Task: estimate the PBEsol ΔSCF on r2SCAN+rVV10 geometries result for a surface Ru atom (bonded to 9 Ru, and to Ga of the adsorbate; level with the adsorbate-free surface's top heavy atom; one of 3 alike) beside reacted GaEt3 (split into C2H5Ga (on Ru) and 2 × C2H5 (on Ru)) on clean Ru(0001) (surface concentration Γ = 0.99 nm⁻²) (remark: its lab check passed, but had no case like this; other products may be lower).
Answer: Ru 3d5/2 BE (vs. EF, one-point calibration to experiment) 279.62 eV and ruthenium 3d5/2 core-electron binding energy shift (ΔCEBE) from the same level in the substrate -0.38 eV

Task: estimate the r2SCAN ΔSCF on r2SCAN+rVV10 geometries result for a surface Ru atom (bonded to 6 Al and 4 Ru, and to C of the adsorbate; level with the adsorbate-free surface's top heavy atom; one of 2 alike) beside reacted CF (split into C (on Al and Ru) and F (on Al and Ru)) on pristine RuAl(110) (surface concentration Γ = 1.00 nm⁻²) (remark: its lab check passed, but had no case like this; its calibration, in a metal, may not carry over; other products may be lower).
Answer: Ru 3d5/2 BE (vs. EF, one-point calibration to experiment) 279.17 eV